DFT results

HSEsol run on orthorhombic LuOPV (space group Pmma), -1% (100) biaxial strain finished: largest local spin magnetic moment μ_spin = 2.105 μB, elastic strain energy = 2.916 meV per atom, average of the two in-plane principal stresses (tension taken as positive) = -2.845 GPa